We ran PBEsol+U on strontium titanate in P4mm and found that its energy per atom referenced to the Pm-3m structure is 0.00 meV atom⁻¹. When cubic perovskite barium germanate (initial space group C2/m) is calculated with MACE-MPA-0 (machine-learned potential), the energy per atom referenced to the Pm-3m structure is 0.00 meV atom⁻¹. We ran DFT-r2SCAN on LiNbO3 in P4/mbm (remark: doubtful: it includes the strain energy of another functional's geometry) and found that its energy per atom referenced to the Pm-3m structure is -72.02 meV atom⁻¹. When SrSnO3 in Imma is calculated with DFT-r2SCAN, the energy per atom referenced to the Pm-3m structure is -30.96 meV atom⁻¹. When tin in Pm-3m (initial space group R-3m) is calculated with DFT (LDA) (remark: doubtful: it includes the strain energy of another functional's geometry), the energy per atom referenced to the Pm-3m structure is -13.01 meV atom⁻¹. We ran DFT-r2SCAN on beta-tin silicon in I4<sub>1</sub>/amd (remark: doubtful: it includes the strain energy of another functional's geometry) and found that its energy per atom referenced to the Pm-3m structure is -24.63 meV atom⁻¹. When cubic perovskite lead titanate (relaxed from Pmmm) is calculated with DFT-PBEsol, the energy per atom referenced to the Pm-3m structure is 0.01 meV atom⁻¹. We ran DFT-r2SCAN on cubic lead hafnate in Pm-3m (relaxed from Pmmm) (remark: doubtful: it includes the strain energy of another functional's geometry) and found that its energy per atom referenced to the Pm-3m structure is -0.01 meV atom⁻¹. We ran DFT-r2SCAN on lead zirconate in P4mm (remark: doubtful: it includes the strain energy of another functional's geometry) and found that its energy per atom referenced to the Pm-3m structure is -48.72 meV atom⁻¹. When CsHgBr<sub>3</sub> in P6<sub>3</sub>/mmc is calculated with DFT (LDA) (remark: doubtful: it includes the strain energy of another functional's geometry), the energy per atom referenced to the Pm-3m structure is 2.74 meV atom⁻¹. When Sb in P63/mmc is calculated with SCAN (remark: doubtful: it includes the strain energy of another functional's geometry), the energy per atom referenced to the Pm-3m structure is 107.2 meV atom⁻¹. We ran SCAN on tetragonal strontium hafnate (remark: doubtful: it includes the strain energy of another functional's geometry) and found that its energy per atom referenced to the Pm-3m structure is -25.39 meV atom⁻¹.